Computed values

1. Al₂TeO₆ (space group Cmmm): MACE-MPA-0+D3(BJ) (machine-learned potential) formation energy -2.33 eV per atom
2. In₃Ga₃N₂As₄ (space group Pm): MACE-MPA-0 (machine-learned potential) formation energy -0.11 eV per atom
3. yttrium scandium indium nitride YSc₃InN₅ (space group Cm): PET-OMat-S (machine-learned potential) formation energy -1.45 eV per atom
4. tin hafnium fluoride Sn₃HfF₁₀ (space group Pmmm): PBE formation energy -2.63 eV per atom